Computed values

* Nb$_4$B$_2$GeSe (P-6m2), on the lattice of Nb4B2SnSe: optB86b-vdW density of states within about 0.2 eV of the Fermi level 0.407 states/eV per atom
* K2LaNb5O15 (P4/mbm), -2.4% biaxial strain in the (001) plane: DFT (r2SCAN) volume 13.1 Å³/atom